Simulation summary

With RPBE ΔSCF on r²SCAN+rVV10 geometries, we obtain for a surface Ru atom (bonded to 9 Ru, and to 2 C of the adsorbate; 1.2 Å below the adsorbate-free surface's top heavy atom) beside intact adsorbed CpH on (2×2)-O_hcp/Ru(0001) at θ_O = 0.25 (coverage 0.99 per nm²) (remark: its lab check passed, but had no case like this; a bond of the surface opens) a Ru 3d5/2 binding energy (referenced to the Fermi level, calibrated to one measured line) of 279.86 eV and an EB(Ru 3d5/2) − EB(substrate Ru 3d5/2) of -0.14 eV.

Calculations on an O atom (bonded to 4 Zn; to 5 Zn without the defect; 3.78 Å from the defect) at interstitial H (charge -1; as a hydroxyl; nearest metals Zn at 2.4 Å, Zn at 2.4 Å, Zn at 2.4 Å, Zn at 2.6 Å and Zn at 2.7 Å) in amorphous In-Zn-O with In:Zn = 1:5 with LAK on r²SCAN geometries (remark: such values missed their lab check; a learned potential made the glass; metals trap two of the electrons, and in HSE06 such forms are almost never as stable as charge +1; includes a lasting rearrangement of the glass) yield a nuclear quadrupole coupling constant C_Q of ¹⁷O of 3.45 MHz.

Calculations on V-substituted InGaZnO4 (R3m, 11.1% of the In sublattice, 1.4×10²¹ cm⁻³) (crystal with Ga and Zn in separate layers, periodic array of neutral dopants, at the undoped r2SCAN lattice, site symmetry m, no spin-orbit coupling) with HSE06 on r²SCAN geometries (remark: not checked against measurements; another form is close in energy, and other methods may prefer it; the relaxation didn't fully converge) yield a mean energy of the second-lowest majority-spin V d level in the conduction band relative to the VBM of 6.40 eV, a lowest energy of the second-lowest majority-spin V d-like level lying in the conduction band, measured from the valence-band maximum of 6.03 eV, an upper band edge of the 2nd-lowest V d level (majority spin) in the CB above the VB edge of 7.04 eV, a fractional occupancy of the second-lowest V d-derived level in the conduction band, majority spin of 0.0 % and a V weight of the second-lowest majority-spin V d level in the CB of 57 %.

Calculations on an O vacancy complexed with P replacing Si (V_O–P_Si) in hafnium orthosilicate (space group I41/amd, no. 141) (charge 0, spin 1/2, about Cs symmetry, nucleus: Si with 4 O at 1.62 to 1.63 Å, 3.59 Å from the atom with the most spin) with PBEsol on HSE06 geometries (remark: this charge is never the stable one; the isotropic part lacks core polarization) yield a Si-29 contact hyperfine constant of -43.4 MHz and an axial spin-dipolar term b of the ²⁹Si A-tensor (A∥ = a_iso + 2b) of -0.96 MHz.

Calculations on Li replacing Al complexed with Hf replacing Al (Li_Al–Hf_Al) in 2H-aluminum nitride (charge -1, atom: Hf with 5 N at 1.96 to 2.76 Å, part of the defect) with HSE06 ΔSCF on r²SCAN geometries (remark: such values missed their lab check, which had only other elements; the frozen core may make Hf's shifts 10 to 20% too large) yield a Hf 4f core-level binding energy shift relative to substitutional Hf on the Al site in charge state +1 of -1.26 eV.

Calculations on an O atom (bonded to 4 In; 3.98 Å from the defect) at interstitial H (charge -1; as a hydroxyl; nearest metals Ga at 2.3 Å, Ga at 2.6 Å, In at 2.6 Å, In at 2.9 Å and Ga at 3.1 Å) in amorphous In-Ga-O with In:Ga = 1:1 with r2SCAN meta-GGA (remark: such values missed their lab check; a learned potential made the glass; metals trap two of the electrons, and in HSE06 such forms are almost never as stable as charge +1; includes a lasting rearrangement of the glass; the sign means little, as η is near 1) yield a nuclear quadrupole coupling constant C_Q of ¹⁷O of -1.61 MHz and an EFG asymmetry parameter η of 0.91.

Calculations on the gas-phase dissociation AlCl2(iPr-amd) → AlCl(iPr-amd) + Cl (iPr-amd: N,N'-diisopropylacetamidinato) with PBE0-D3(BJ)//ωB97X-D3(BJ) (remark: not checked against measurements) yield a BDE(0 K) of 5.27 eV.

Calculations on the reaction Ni(dmap)2(g) + 2 Al(CH3)3(g) + H2(g) → Ni(s) + 2 Al(dmap)(CH3)2(g) + 2 CH4(g) (dmap: 1-dimethylamino-2-propoxide) with CCSD(T) with measured sublimation enthalpies yield a change in enthalpy on reaction, ΔH, at 298 K of -4.98 eV.